Computed values

The etch step (*Ge)2(*GeH)GeH + H2O(g) + H2O(g) → (*Ge)2(*GeH)Ge(OH) + H2(g) + H2O(g) (H2O replacing H, with a second H2O as the proton's relay) on (100) germanium with a 2×1 dimer reconstruction and every dimer atom singly H-terminated (cell area 1.28 nm²) was studied in r²SCAN+rVV10, where its interatomic distance between the newly bonded Ge and O atoms in the product equals 1.80 Å.
Within r²SCAN+rVV10, the etch step (*Si)2(*SiH)GeH + H2O2(g) → (*Si)(*SiH)GeH(OH) + *Si(OH) (H2O2 breaking the Ge-Si back bond; Ge in place of the reacting Si atom) on Si(100)-(2×1) surface with every surface dimer terminated by one H per atom (1.18 nm² supercell) is found to have a new germanium–oxygen bond length in the product of 1.84 Å and a new silicon–oxygen bond length in the product of 1.65 Å.